Calculated properties

Compound & Space group & Case & Functional & Remark & Result \\
\hline
Ge$_{6}$Se$_{5}$Te & C2/m, No. 12 & -0.5% uniaxial deformation along [010] & PBEsol & - & computed band gap 0.00 eV \\
Cu$_{5}$HF$_{4}$ & R$\bar{3}$m, No. 166 & - & r2SCAN & - & volume 9.9 Å³/atom \\
HSbSe$_{2}$ & C2/m, No. 12 & - & PET-OMat-S+D3(BJ) (machine-learned potential) & - & volume 22.6 Å³/atom \\
Hf-Ti-Ag compound HfTiAg & I4mm, No. 107 & - & LDA & - & density of states within about 0.2 eV of the Fermi level 0.546 states/eV per atom; mean Fermi velocity 3.832 10⁵ m/s \\
Ni$_{2}$B (nickel boride) & P6$_{3}$/mmc, No. 194 & - & HSE06 & without LO-TO splitting & highest zone-center phonon 660 cm-1 \\
Cr-Pt compound CrPt$_{7}$ & I4/mmm, No. 139 & +3% uniaxial deformation along [001] & N12 & - & magnetic moment 0.34 μB/atom \\
CaZnPH & P6$_{3}$mc, No. 186 & - & r2SCAN & - & computed smallest direct gap 2.438 eV \\
Cs$_{3}$SO$_{4}$H & P$\bar{4}$3m, No. 215 & +2% uniaxial deformation along [111] & r2SCAN & - & electron effective mass 0.53 m_e \\
Hf$_{4}$GaSe$_{8}$ (hafnium gallium selenide) & F$\bar{4}$3m, No. 216 & - & SevenNet-0 (machine-learned potential) & - & formation energy -1.18 eV/atom \\
Sc-Co compound Sc$_{5}$Co & C2/m, No. 12 & (001)-plane biaxial strain: +1% & PBEsol & - & density of states within about 0.2 eV of the Fermi level 1.303 states/eV per atom; energy relative to the unstrained cell 1.530 meV/atom; mean in-plane stress, positive in tension 1.312 GPa \\
ordered Cd$_{0.75}$Zn$_{0.25}$S$_{0.75}$Te$_{0.25}$ & P3m1, No. 156 & at 4 gigapascals & HSE06 & - & volume 24.6 Å³/atom \\
Ta$_{3}$WTi$_{2}$C$_{6}$ (tantalum tungsten titanium carbide) & P$\bar{3}$m1, No. 164 & -1% uniaxial deformation along [11$\bar{2}$0] & PBEsol & - & computed band gap 0.00 eV \\
Pd9NiSb2 & P4/mmm & - & PET-OMat-S (machine-learned potential) & - & elastic constant C44 60.21 GPa; Poisson's ratio (Hill average) 0.364; longitudinal speed of sound in a polycrystal 4.347 km/s; transverse speed of sound in a polycrystal 2.009 km/s; elastic Debye temperature 268.4 K \\
WIr4Ag3 & I4/mmm & - & r2SCAN & - & computed band gap 0.00 eV \\
ordered CdHf$_{0.5}$Zr$_{0.5}$N$_{2}$ & Imma, No. 74 & Imma ordered phase, 62% dissimilar pairs & r2SCAN & - & formation energy -0.82 eV/atom \\
Cs$_{3}$Cu$_{2}$I (cesium copper iodide) & P4/mmm, No. 123 & using the Cs$_{3}$Au$_{2}$I cell parameters & LDA & - & Poisson's ratio (Hill average) 0.291; longitudinal speed of sound in a polycrystal 2.367 km/s; transverse speed of sound in a polycrystal 1.285 km/s; elastic Debye temperature 129.6 K \\